crystal & symmetry & case & theory & result \\
\hline
NaAl(CO3)2 & R-3 & (0001) surface & r2SCAN & surface energy 0.5 J m-2 \\
pyrochlore Lu2V2O7 & Fd-3m & - & r2SCAN+U & bulk modulus B 219 GPa \\
Sn₄YCsS₁₀ & P1̄ & - & HSE06 & calculated E$_{gap}$ 2.3 eV \\
iron telluride (Fe$_2$Te$_3$) & C2/m & - & r2SCAN+rVV10 & enthalpy of formation 0.0 eV atom⁻¹ \\